DFT results

Task: estimate the DFT-HSE06 result for a two-dimensional crystal of SbOBr (P4/nmm, #129) (1 layer).
Answer: ionization potential 7.4 eV

Task: estimate the PET-MAD-S 1.6 (machine-learned potential) result for ZrTiN (Cmmm) (remark: without LO-TO splitting).
Answer: highest zone-center phonon 574 cm-1